Calculated properties

GW (G0W0@r2SCAN) predicts that hexagonal perovskite BaNiO₃ has a theoretical least direct gap of 2.98 eV.
DD-RSH-CAM gives Oᵢ in Y₂(CO₃)₃ (space group I2₁3) a transition level above valence band (0/-1) of 5.71 eV and a transition level below conduction band (0/-1) of 4.75 eV.